Calculated properties

M-phase (P21/c) HfO$_{2}$ (001) film with 6 layers of metal ions and vacuum on both sides, 2×1 cell, bare, doped with 1 Y for Hf and 1 interstitial H per 53 Å² cell, dopants in the middle layers by r2SCAN+rVV10 (remark: not checked against measurements) -> site-averaged yttrium effective coordination number 6.8, average bond length d$_{avg}$ at the Y site 2.246 angstrom, average atoms-in-molecules (AIM) charge on yttrium 2.23 e, distance between the closest pair of Y and H atoms 2.61 angstrom, mean change of the bond vectors well away from the dopants 0.02 angstrom